At the DFT-HSE06 level, Mg2Cu4SiGeSe8 (Amm2) shows a density ρ of 4.772 g cm⁻³, a mean NN distance of 2.389 Å, a cell length a of 8.082 Å, a lattice parameter b of 8.078 Å, a c lattice constant of 11.04 Å and a mean nearest-neighbour (NN) distance of selenium for a coordination number of 4 of 2.450 Å.